Simulation summary

Q: What does DFT (r2SCAN) give for Nb1 S2 V1 (P2₁/m) (spin-restricted)?
A: The density is 5.84 g/cc, the cohesive energy is 5.32 eV/atom and the electronic DOS g(E_F) is 0.73 per eV per atom.